Simulation summary

HSE run on SrGa2As2 (space group P2/m), Si on As's site, site 2m at 0.45 0 0.25 finished: trap level Et − Ev (−1/0) = 0.01 eV, trap depth Ec − Et (−1/0) = 0.81 eV
r2SCAN with HSE06 band edges run on rhombohedral LiNbO3 (space group R3c, No. 161), In at the Li position (In_Li), growth conditions giving the lowest defect formation energy (remark: further charges may be stable) finished: defect formation energy E^f for a mid-gap Fermi level = -1.65 eV